First-principles data

ordered VSi0.75Ge0.25 (R3) by DFT (LDA) → near-Fermi-level density of states (DOS, window half-width ≈ 0.2 eV) 0.513 states/eV per atom
InGaAlVAs4 (Pm) by LMBJ → largest single-site spin moment (m_max) 1.730 μB
ScAgSn (P63mc) by DFT (r2SCAN) → near-Fermi-level density of states (DOS, window half-width ≈ 0.2 eV) 0.201 states/eV per atom, direction-averaged ω_p 1.825 eV, Drude plasma frequency for light polarized in the basal plane 2.050 eV, orientation-averaged ρλ product 66.99 10⁻¹⁶ Ω m², ab-plane ρ × λ 54.96 10⁻¹⁶ Ω m², ρ × λ parallel to the c axis 119.1 10⁻¹⁶ Ω m²
Na2Li2CaP2 (R-3m), -1.6% [1-100] uniaxial strain by r²SCAN+D4 → calculated direct band gap 1.799 eV